1. amorphous phase of InGaZnO4 (270 K/ps quench), O atom (bonded to 1 In, 1 Ga and 1 Zn; 3.52 Å from the defect) at interstitial H (charge -1; as H on metal; nearest metals Zn at 1.7 Å, In at 1.8 Å, Ga at 2.5 Å, Zn at 3.3 Å and Zn at 3.3 Å): DFT-r2SCAN (remark: such values missed their lab check; a learned potential made the glass; usually not the lowest form at this charge) quadrupole coupling C_Q of ¹⁷O 3.96 MHz, field-gradient asymmetry η 0.61